ordered Mg0.5Zn0.5O in P3m1 was studied in DFT (PBEsol), where its formation energy equals -2.08 eV atom⁻¹.